Simulation summary

Compound & Symmetry & Case & Functional & Remark & Result \\
\hline
Sn at the (221)[1-10] Σ9 STGB of fcc Rh & - & taking the place of rhodium atoms, 1.15 solute atoms per square nanometre & r2SCAN + Landauer transport & this method missed its lab check on pure metals' clean boundaries; may not be converged & impurity-induced excess boundary resistance (resistance × area) 0.055 fΩ m²; RA product 0.459 fΩ m²; mean electron reflectance 50.9 %; Landauer conductance per unit area 1.109 ×10¹⁵ S/m² \\
thermal ALD of HfSi on Si-terminated HfSi(210) (axes b < c < a) from Hf(N(CH3)2)3Cp, then SiH3N(CH3)2 & - & doses: 10 Pa for 2 s then 100 Pa for 10 s, with 5 s purges & a mean-field microkinetic model on RPBE//rev-vdW-DF2 (worse than guessing on published processes) & this model missed its lab check; the model has no sink for the precursor's carbon, so any that stays limits growth; no growth of HfSi; that may be false, as this functional puts deposition too far uphill & net number of Hf atoms deposited per unit area per cycle at 100 °C 0.00 atoms/nm²; net number of Si atoms deposited per unit area per cycle at 100 °C 0.00 atoms/nm²; net number of Hf atoms deposited per unit area per cycle at 200 °C 0.00 atoms/nm²; net number of Si atoms deposited per unit area per cycle at 200 °C 0.00 atoms/nm²; net number of Hf atoms deposited per unit area per cycle at 300 °C 0.00 atoms/nm²; net number of Si atoms deposited per unit area per cycle at 300 °C 0.00 atoms/nm² \\
Si & Fd-3m & interstitial La at the perfect 60° dislocation, Burgers vector 1/2⟨110⟩, line along ⟨110⟩, glide plane (111), core structure: glide set, with a 5/7 ring and its core atoms paired along the line, one defect per 15.4 Å of line & HSE06 on r2SCAN geometries & not checked against measurements & thermodynamically stable defect charge state at the core, midgap Fermi level 1 e; equilibrium charge state q in the bulk for E_F = E_VBM + E_g/2 1 e; charge transition level ε(+2/+1) at the dislocation core, relative to the bulk VBM 0.39 eV; bulk defect level (+3/+1) above E_v 0.13 eV; bulk defect level (+1/0) above E_v 0.67 eV; bulk defect level (0/-1) above E_v 1.00 eV \\
zinc-blende GeSi & - & K_Ge & r2SCAN with HSE06 band edges & not converged with the cell's size & zero-phonon line for hole capture in charge state -1 0.74 eV; lattice relaxation energy for hole capture by the -1 charge state 0.10 eV; mean phonon energy of the q → q + 1 hole-capture transition with q = -1 32 meV; lower-bound Huang-Rhys factor for capture of a hole by the defect with charge -1 3.1; classical barrier for nonradiative hole capture in charge state -1 1.05 eV; emission bandwidth at 300 K for hole capture by a center of charge -1 0.18 eV \\
baddeleyite (ZrO2) & - & (Ti_Zr + v_O) complex, charge 0, spin 1, on the O site with 3 Zr at a mean 2.09 Å, about C1 symmetry, nucleus: O with 4 Zr at 2.10 to 2.28 Å, 4.92 Å from the atom with the most spin & r2SCAN on HSE06 geometries & - & net spin within the atom's Voronoi cell 0.009 electrons \\
gallium nitride (GaN) & - & W_Ga, charge +1, spin 1, about C3v symmetry, nucleus: Ga with 4 N at 1.93 to 1.99 Å, 3.16 Å from the atom with the most spin, mean of 3 alike & HSE06 hybrid DFT & the isotropic part lacks core polarization & smallest-magnitude principal value of the ⁶⁹Ga hyperfine tensor 61.2 MHz; middle principal value of A(⁶⁹Ga) by magnitude 61.8 MHz; gallium-69 hyperfine parameter along the principal axis of strongest coupling 69.8 MHz \\
bare (0001) β-Si3N4 & - & C atom (in C6H17N2Si; bonded to 3 H and Si) of reacted SiMe2(NMe2)2 (split into C6H17N2Si (on N and Si) and H (on N)), adsorbate coverage of 0.67 per nm² & PBEsol ΔSCF on r2SCAN+rVV10 geometries & not checked against measurements; the surface is metastable, as it has a lower form; other products may be lower & C 1s binding energy shift relative to C bonded to 3 H and one Si in gas-phase SiMe2(NMe2)2 0.39 eV \\
clean Ru(0001) surface & - & band of the antisymmetric deformation of CH3 bonded to N (mixed with the umbrella of CH3 bonded to N; the higher in wavenumber of 2 such; 15 modes per cell) at the reacting site after the step Ti(NMe2)4 → Ti(NMe2)3* + NMe2*, computational cell 1.0 nm² in area & r2SCAN+rVV10 & not checked against measurements; the product may have lower forms & per-cell infrared absorption intensity for light polarized normal to the surface 11 km/mol \\
Pt(111) clean surface & - & reaction F* + H* → HF (ligand's removal by adsorbed hydrogen; following HF → F* + H*), slab model with a 1.07 nm² lateral cell & r2SCAN+rVV10 & its electronic state is in doubt & R(H-F) in the transition-state geometry, new bond 1.44 Å; length of the shortest of 3 scissile H–Pt bonds in the TS geometry 1.65 Å; TS bond length r(H–Pt), longest of 3 bonds broken in the reaction 3.67 Å; R(F-Pt) in the transition-state geometry, bond broken 2.08 Å; lower bound on the imaginary frequency of the transition state 585 cm-1 \\
freestanding Hf0.5Zr0.5O2 membrane with (100) faces and 6 cation layers, derived from the polar oIII polymorph (Pca2_1) & - & polar along c, Hf and Zr alternating plane by plane, 1×2 supercell, clean, 1 Zn replacing Hf and 1 missing O per 51 Å² cell, dopants placed in the surface cation layer of the face that had the lower vacuum level prior to doping & LDA on r2SCAN+rVV10 geometries & the same calculation in r2SCAN+rVV10 missed its lab check; the doped film is only metastable with the dopants in the middle; includes a rearrangement of a face with the dopants in the middle & segregation energy from the film center, negative if favorable -1.757 eV per Zn \\
AlN (10-10) face with all top aluminum sites singly occupied by NH2 and all top nitrogen sites singly occupied by hydrogen & - & Cl atom (bonded to Mo; Cl-Mo 2.31 Å) of intact adsorbed MoO2Cl2, adsorbate coverage of 1.08 per nm² & PBEsol ΔSCF on r2SCAN+rVV10 geometries & its lab check passed, but had no case like this & Cl 2p3/2 binding energy (referenced to the vacuum level of the adsorbate-free surface, calibrated to one measured line) 202.68 eV \\
the aqueous cleavage of the Si-N bond of SiF3-N(SiH3)2 (a cluster model of silicon nitride) by acid hydrolysis with H3O⁺ & - & 2 further explicit waters, etchant at 1 mol/L, associative path & r2SCAN-D4/SMD//B3LYP-D4 & this method missed its lab check & free energy of the Si–N bond-breaking transition state TS4 relative to the isolated reactants at 25 °C 38.1 kJ/mol; product-complex free energy at 25 °C, referenced to the free reactants -9.6 kJ/mol \\
Ga2O3 with an amorphous structure & - & H atom (neighbours Ga at 1.56 Å (which has 3 O); nearest O at 2.41 and 2.62 Å) at an O vacancy holding one H (charge 0; as H on metal; the missing O was bonded to 3 Ga; nearest metals Ga at 1.8 Å, Ga at 2.3 Å, Ga at 2.8 Å, Ga at 3.1 Å and Ga at 3.6 Å) & r2SCAN meta-GGA & a learned potential made the glass; this form is never the stable one in HSE06 & N_s↑ − N_s↓ in the atom's PAW sphere 0.001 electrons \\
SiH2I2 adsorbate on the (110) face of fluorinated rutile TiO2, 5.2 terminal F/nm² and 5.2 bridging F/nm² & - & molecular adsorption, coverage 0.87 nm⁻² & r2SCAN+rVV10 & not checked against measurements; the gap nearly closes, so it's sensitive to the cell and method; depends on the slab's thickness; the surface is metastable, as it has a lower form; at best metastable, as a reacted form is lower in r2SCAN+rVV10 & binding energy to the surface (negative if bound) -0.43 eV \\
amorphous In-Ga-Zn-O (In:Ga:Zn = 2:1:3) & - & O atom (bonded to 4 Zn; 3.37 Å from the defect) at an O vacancy holding two H (charge 0; as two H on metals; the missing O was bonded to 3 In and 1 Zn; nearest metals In at 2.0 Å, In at 2.1 Å, Zn at 2.5 Å, In at 2.6 Å and Zn at 3.2 Å) & r2SCAN meta-GGA & such values missed their lab check; a learned potential made the glass; the sign means little, as η is near 1 & ¹⁷O quadrupole coupling constant (C_Q) 1.85 MHz; EFG asymmetry parameter η 0.93 \\
bare Ag(111) surface & - & ordered monolayer of the phosphonic acid C6H7O3P (R-PO(OH)2 → RPO3H* + ½ H2, R = phenyl), areal density 3.97 nm⁻², 2-molecule supercell & optB88-vdW on rev-vdW-DF2 geometries & not checked against measurements & ΔE_rxn per molecule (vs uncoated surface + gas, negative if favourable) -1.70 eV \\
amorphous In-Ga-O with In:Ga = 1:5 & - & O atom (neighbours Ga at 1.87 Å (which has 5 O), Ga at 1.97 Å (4 O), In at 2.03 Å (6 O); 3.56 Å from the defect) at an O vacancy (charge 0; the missing O was bonded to 4 Ga; nearest metals Ga at 1.9 Å, Ga at 1.9 Å, Ga at 2.4 Å, Ga at 2.8 Å and Ga at 3.1 Å) & r2SCAN meta-GGA & not checked against measurements; a learned potential made the glass; includes a lasting rearrangement of the glass; with the core hole its sign may differ & initial-state O 1s core-level binding energy shift relative to the O average in the defect-free film -0.67 eV; defect-induced initial-state shift in the O 1s binding energy of the same atom -0.80 eV \\
interstitial hydrogen close to the interface of o-HfO2(100) with amorphous Al2O3 & - & 1.5 Å into the orthorhombic HfO2 from interface 1, bonded to 1 Hf + 1 O at charge +1, bonded to 2 Hf at charge -1 & HSE06 hybrid DFT & one site in one model; a metastable level; the H stays a proton, with its electrons on the stack's own atoms; this method missed its lab check & E_t − E_v (0/-1), a-Al2O3 2.28 eV; trap depth below the conduction band of amorphous Al2O3, 0/-1 transition 3.15 eV \\
wurtzite AlN with Zn on 16.7% of the cation sites and Zr on 16.7% of the cation sites & - & (0001) film at 0% biaxial strain, one quasi-random Al32Zn8Zr8N48 cell, uniform polarization reversal through the layered hexagonal structure & r2SCAN+rVV10 & this method missed its lab check; real films switch at far lower fields & forward intrinsic coercive field (maximum-slope estimate from the switching path) 27.5 MV/cm; intrinsic E_c from the steepest slope of the path (backward) 27.3 MV/cm \\
amorphous In-Ga oxide (In:Ga = 1:2) & - & O atom (bonded to 3 In and 1 Ga at 1.88 to 2.43 Å), defect-free, quenched sample 4 & r2SCAN with semicore states & such values missed their lab check; a learned potential made the glass & ¹⁷O quadrupole coupling constant (C_Q) -2.99 MHz \\
amorphous In-Ga-Zn-O (In:Ga:Zn = 3:2:1) & - & O atom (bonded to 2 In, 1 Ga and 1 Zn at 1.94 to 2.13 Å), defect-free quenched configuration #7 & r2SCAN with semicore states & such values missed their lab check; a learned potential made the glass & ¹⁷O quadrupole coupling constant (C_Q) 2.75 MHz \\
amorphous HfO2 with 6.7 OH per nm² & - & S atom (bonded to O of the surface) of adsorbed atomic S, coverage 0.84 per nm² & HSE06 ΔSCF on r2SCAN+rVV10 geometries & not checked against measurements; one small patch, and a learned potential made the glass; a bond of the surface opens & ΔBE(S 2p3/2) vs. gas-phase H2S (reference S bonded to 2 H) -2.87 eV \\
amorphous In-Ga-Zn-O (In:Ga:Zn = 2:3:1) & - & O atom (bonded to 2 In, 1 Ga and 1 Zn at 1.93 to 2.21 Å), defect-free quenched configuration #3 & LAK on r2SCAN geometries & such values missed their lab check; a learned potential made the glass & ¹⁷O quadrupole coupling constant (C_Q) 2.15 MHz \\
an O vacancy with added N near the interface of amorphous Al2O3 on amorphous InGaZnO4 & - & 1.5 Å into the amorphous InGaZnO4 from interface 1 & HISS & one site in one model; a nearby site is lower; a lower state of another sort isn't counted; a lower structure may be missing; the passivant doesn't stay bonded at the defect; includes a wider rearrangement of the stack; its depth differs with its charge; not checked against measurements & energy change on passivation, atoms exchanged with N2 molecules, Fermi level at midgap of amorphous InGaZnO4 (negative if exothermic) 0.33 eV; E_reaction (passivation by NH3, −3/2 H2) at E_F = E_midgap of a-InGaZnO4, negative for exothermic 1.56 eV \\
La at an W site in a-WSi2 & - & averaged over sites & r2SCAN meta-GGA & not checked against measurements; a learned potential made the glass; some hops differ from the host atom's; only 1 site gave a value; sites were chosen for an easy hop of the host's atom & vacancy-hop activation energy relative to W self-diffusion (migration barrier difference minus binding energy) -2.72 eV \\
amorphous In-Ga-Zn-O (In:Ga:Zn = 10:1:1) & - & In atom (bonded to 6 O; 3.83 Å from the defect) at interstitial H (charge -1; as H on metal; nearest metals In at 1.7 Å, Zn at 2.2 Å, Ga at 3.0 Å, In at 3.1 Å and In at 3.5 Å) & HSE06 on r2SCAN geometries & such values missed their lab check, which had only other elements; a learned potential made the glass; usually not the lowest form at this charge; includes a lasting rearrangement of the glass & C_Q(¹¹⁵In) 259 MHz \\
reaction SiH3CH3* → CH3* + SiH3* on Ru/Si-terminated CsCl-type RuSi(110) precovered with 8.2 CH3 per nm² & - & slab area 0.97 × 10⁻¹⁴ cm² per cell & r2SCAN+rVV10//rev-vdW-DF2 & the same calculation in rev-vdW-DF2 missed its lab check on clean surfaces' barriers; the saddle has no imaginary mode on a rigid slab; the surface itself rearranges; the layer rearranges into a higher form than its reference, and a lower one may exist; the saddle is mainly another motion than the bond's breaking & E_a,app (from the gas-phase reactant) 1.90 eV; change in apparent activation energy relative to the clean surface, both measured from the gas phase 2.30 eV \\
the reaction Co(CH2CHCH2)(CO)3* → Co(CH2CHCH)(CO)3* + H* on Co/Si-terminated CoSi(100) precovered with 20.5 Co per nm² & - & 1.56 nm² cell & harmonic transition-state theory on rev-vdW-DF2 & this method missed its lab check on clean surfaces' barriers; DFT didn't follow the whole path; may be too fast, as any rise to the separated fragments isn't counted & log10 of the reactive sticking coefficient at 300 °C 0.0 \\
WO2Cl2* → WO2Cl* + Cl* on tetragonal WSi2(112), Si-terminated, 4.0 N(CH3)2 nm⁻² precoverage & - & slab area 1.24 × 10⁻¹⁴ cm² per cell & r2SCAN+rVV10//rev-vdW-DF2 & the same calculation in rev-vdW-DF2 missed its lab check on clean surfaces' barriers; the saddle has no imaginary mode on a rigid slab; the surface itself rearranges; the layer rearranges into a higher form than its reference, and a lower one may exist; any barrier to entering the layer is left out & E_a,app (from the gas-phase reactant) -1.16 eV \\
A-La2O3 & - & (Y_La + v_O) complex, charge +1, spin 1/2, on the O site with 6 La at a mean 2.73 Å, about Cs symmetry, nucleus: La with 7 O at 2.35 to 2.75 Å, 3.82 Å from the atom with the most spin & HSE06 hybrid DFT & the isotropic part lacks core polarization & smallest-magnitude principal value of the ¹³⁹La hyperfine tensor 10.4 MHz; principal ¹³⁹La hyperfine coupling of second-largest magnitude 10.5 MHz; ¹³⁹La A-tensor principal component (largest in magnitude) 10.9 MHz \\
GeO2 layer on the (001) surface of germanium & - & Ge atom (bonded to 1 H at 1.66 Å and 4 Ge at 2.43 to 2.78 Å; bonded to the added H; 6.8 Å into the Ge from the interface) at interstitial H (charge -1; 7.8 Å into the Ge from the interface) in a stack & PBEsol ΔSCF on HSE06 geometries & atoms' shifts narrowly missed their lab check; one small model of the interface & Ge 2p BE shift (zero at the mean line inside defect-free Ge) -0.43 eV; initial-state part of ΔE_B(Ge 2p) w.r.t. the mean E_B of interior sites in the Ge with the defect absent -0.47 eV; final-state component of the Ge 2p CLS (vs. defect-free Ge interior average) 0.04 eV \\
alpha-quartz SiO2 & P3221 & (B_Si + Na_i) complex, charge +1, spin 1/2, about C1 symmetry, nucleus: Na with 6 O at 2.20 to 2.62 Å, part of the defect, 2.26 Å from the atom with the most spin & PBEsol on HSE06 geometries & not fully relaxed & ²³Na NQCC -3.79 MHz; net spin within the atom's Voronoi cell -0.001 electrons \\